DFT results

Q: What does LDA give for SrLaAg$_{2}$Ga$_{2}$ in P$\bar{3}$m1, trigonal?
A: The density of states N(E) averaged over approximately E$_{F}$ ± 0.2 eV is 0.946 states/eV per atom.